First-principles data

Within PBEsol, ordered Mg0.25Cd0.25Zn0.5O (space group #160) (-1% axial strain in the [0001] direction) is found to have a strain energy of 0.764 meV/atom and a uniaxial stress (tension positive) of -1.615 GPa.